Simulation summary

According to r2SCAN+U, scaled to measurement, monoclinic MgSbF₅ (space group No. 14) has a r²SCAN+U emission energy E_em of Mn²⁺ of 2.11 eV. According to r2SCAN+U, scaled to measurement, tetragonal MgGa₂SiN₄ (space group No. 121) has a r²SCAN+U emission energy E_em of Mn²⁺ of 1.99 eV. According to r2SCAN+U, scaled to measurement, tetragonal ordered Mg₀.₈Hg₀.₂S (space group No. 82) has a r²SCAN+U emission energy E_em of Mn²⁺ of 2.24 eV. At the r2SCAN+U, scaled to measurement level, trigonal SrGeTeO₆ (space group No. 149) (ion: Mn2+, site: Sr) shows a r²SCAN+U emission energy E_em of Mn²⁺ of 2.63 eV. According to r2SCAN+U, scaled to measurement, trigonal BaSr₂MgSi₂O₈ (space group No. 164) has a r²SCAN+U emission energy E_em of Mn²⁺ of 1.91 eV. According to r2SCAN+U, scaled to measurement, trigonal Mg₂Ga₂Se₂S₃ (space group No. 164) has a r²SCAN+U emission energy E_em of Mn²⁺ of 1.69 eV. According to r2SCAN+U, scaled to measurement, orthorhombic Mg₂GaPN₄ (space group No. 31) has a r²SCAN+U emission energy E_em of Mn²⁺ of 1.89 eV. According to r2SCAN+U, scaled to measurement, Ca(OH)Cl (space group P63mc) has a r²SCAN+U emission energy E_em of Mn²⁺ of 2.02 eV. At the r2SCAN+U, scaled to measurement level, cubic Ca₄B₆O₁₃ (space group No. 217) shows a r²SCAN+U emission energy E_em of Mn²⁺ of 2.44 eV. At the r2SCAN+U, scaled to measurement level, tetragonal Ca₂AlO₃Cl (space group No. 129) shows a r²SCAN+U emission energy E_em of Mn²⁺ of 1.74 eV. According to r2SCAN+U, scaled to measurement, petedunnite (CaZnSi2O6) (space group C2/c) has a r²SCAN+U emission energy E_em of Mn²⁺ of 1.82 eV. At the r2SCAN+U, scaled to measurement level, wolframite-type zinc tungstate shows a r²SCAN+U emission energy E_em of Mn²⁺ of 1.72 eV. According to r2SCAN+U, scaled to measurement, trigonal Mg₄O₃(OH)₂ (space group No. 164) has a r²SCAN+U emission energy E_em of Mn²⁺ of 1.71 eV. At the r2SCAN+U, scaled to measurement level, monoclinic Mg₃Se₂S (space group No. 9) shows a r²SCAN+U emission energy E_em of Mn²⁺ of 2.41 eV. According to r2SCAN+U, scaled to measurement, orthorhombic KCaI₃ (potassium calcium iodide) (space group No. 63) has a r²SCAN+U emission energy E_em of Mn²⁺ of 2.08 eV. At the r2SCAN+U, scaled to measurement level, trigonal Mg₅CdS₆ (space group No. 157) shows a r²SCAN+U emission energy E_em of Mn²⁺ of 2.35 eV. At the r2SCAN+U, scaled to measurement level, MgSc2S4 (space group Fd-3m) shows a r²SCAN+U emission energy E_em of Mn²⁺ of 2.39 eV. According to r2SCAN+U, scaled to measurement, beta-zinc oxalate has a r²SCAN+U emission energy E_em of Mn²⁺ of 1.57 eV. At the r2SCAN+U, scaled to measurement level, Ba2MgF6 (space group I4/mmm) shows a r²SCAN+U emission energy E_em of Mn²⁺ of 1.92 eV. According to r2SCAN+U, scaled to measurement, orthorhombic CdInBr₃ (space group No. 62) has a r²SCAN+U emission energy E_em of Mn²⁺ of 1.95 eV.